Crystal  Symmetry  Method  net magnetization [μB/atom]
ordered Cd$_{0.5}$Zn$_{0.5}$Te  P$\bar{4}$m2, #115  HSE06+D3  0.0
Mg3MnO4  I4/mmm  r²SCAN+U  0.0